First-principles data

With HSE12s, we obtain for Sr₂IrCoSi₂ (P4̄m2) a density of states within about 0.4 eV of the Fermi energy of 0.415 states/eV per atom. Calculations on the point defect Cu_Co (site 8 of 8) in Ir₃Rh₅Co₈ (P3m1) (12.5% Cu) with r²SCAN+rVV10 yield a density of states within about 0.4 eV of the Fermi energy of 0.939 states/eV per atom, a spin polarisation near the Fermi level of -26.54 %, a total magnetic moment per cell of 15.35 μB and a maximum local spin moment of 2.135 μB. Calculations on the point defect Lu_Sr in LiSrP (P6̄m2) (1 in 8) with optPBE-vdW (remark: doubtful: the moment doesn't fit the electron count, so bands are partly filled on this k-mesh) yield a total magnetic moment per cell of 0.851 μB and a maximum local spin moment of 0.040 μB. Calculations on FeGeOSe (Pca2₁) with DFT-r2SCAN (remark: not the ground state; doubtful: it includes the strain energy of another functional's geometry) yield a formation energy of -0.7 eV per atom. Calculations on a MoB-type tungsten monoboride(100) slab (7.8 Å film) with optB88-vdW yield a vacuum work function of 4.9 eV. With DFT-HSE06, we obtain for the neutral point defect La_Ac in Cs₂AcLaS₄ (P2/m) (32-atom cell, from the pure elements) (remark: doubtful: it includes the strain energy of another functional's geometry) an E_form of 0.0 eV. With DFT-HSE06, we obtain for the point defect Si_Sn in strontium tin oxide (Imma) (8.33% Si) an a of 5.669 angstrom, a unit-cell parameter b of 7.983 angstrom, a unit-cell parameter c of 5.705 angstrom, a ⟨dNN⟩ (dopant site, 6-fold coordination) of 1.854 angstrom and a relative variation of the volume per atom of -2.180 %. Calculations on a HfFe₄Ge₆(001) slab (I4̄2m) (4.3 Å film) with PBEsol+DMFT yield a largest paramagnetic-state d-shell local moment at long times of 2.334 μB and a max. instantaneous d moment of 2.692 μB. Calculations on V₆GeAs (Pm3̄) with MS2 yield a density of states within about 0.4 eV of the Fermi energy of 1.033 states/eV per atom. Calculations on CuCdHgAlS₄ (I4̄) with DFT-HSE06 yield a calculated band gap of 1.8 eV. Calculations on Zr₃O (P6₃22) with vdW-DF2 yield a density of states within about 0.4 eV of the Fermi energy of 0.751 states/eV per atom. With SOGGA, we obtain for the (100) surface of Y4Al2O (I4/mmm) (4.5 Å film) (remark: doubtful: it includes the strain energy of another functional's geometry) a γ_surf of 1.2 J/m2. With DFT-HSE06, we obtain for iron thiochromite (C2/m) a density of states within about 0.2 eV of the Fermi energy of 0.249 states/eV per atom. With HISS, we obtain for an ordered Mg₀.₅Zn₀.₅S(010) slab (Pnma) (5.5 Å film) an electron affinity χ of 3.1 eV. Calculations on ordered Zr₀.₅Hf₀.₅O₂ (I4₁/a) with N12 yield a volume of 11 Å3/atom. With DFT-HSE06, we obtain for fluorite-type CoSi2 (Fm-3m) a density of states within about 0.4 eV of the Fermi energy of 0.270 states/eV per atom.